interstitial H near Si$_{3}$N$_{4}$ on polar Al$_{0.25}$Ga$_{0.75}$N faces, 1.4 Å into the amorphous Si3N4 from interface 1, the metal face, (0001), of Al0.25Ga0.75N against Si3N4, bonded to 1 N at charge +1, bonded to 1 Si at charge -1 | HSE06 (remark: one site in one model; shallow levels aren't counted; the defect moves or rebonds away from this site) | stable charge state at the VBM of Al$_{0.25}$Ga$_{0.75}$N: 1 e | q (E$_{F}$ at Al$_{0.25}$Ga$_{0.75}$N CBM): -1 e
an N dangling bond (backed by two Ga and one Al) near the interface of Al2O3 on Al0.25Ga0.75N(0001), 1.3 Å into the Al0.25Ga0.75N from interface 2, the N face, (000-1), of Al0.25Ga0.75N against Al2O3 | HISS (remark: one site in one model; shallow levels aren't counted) | stable charge state at the VBM of Al$_{0.25}$Ga$_{0.75}$N: 0.00 e | q (E$_{F}$ at Al$_{0.25}$Ga$_{0.75}$N CBM): -1 e